Computed values

formula  space group  case  theory  remark  result
Zn₄SSeTe₂  I4̄, #82  O dopant on a Se site (O_Se), 1 out of 4  DFT-HSE06  -  calculated largest energy gap near the Fermi level 1.869 eV; calculated energy gap between occupied and unoccupied states 1.869 eV
KCu₂TaSe₄  Pm, #6  neutral Ta-on-Cu antisite (Ta_Cu) (site 2 of 2), periodic cell with 32 atoms  r²SCAN+SOC  -  calculated largest energy gap near the Fermi level 0.778 eV; calculated energy gap between occupied and unoccupied states 0.778 eV
CaZrTi₂O₇  C2, #5  F dopant on an O site (F_O) (site 3 of 4), 1 out of 21  DFT-HSE06  -  calculated largest energy gap near the Fermi level 3.456 eV; calculated energy gap between occupied and unoccupied states 2.107 eV; M_tot per cell 1 μB; largest local magnetic moment (spin contribution) 0.694 μB
Ba₃Fe₂O₅Br₂  I2₁3, #199  F dopant on an O site (F_O) (4-fold site), 1 out of 10  LDA+U  not the ground state  calculated largest energy gap near the Fermi level 1.330 eV; calculated energy gap between occupied and unoccupied states 0.000 eV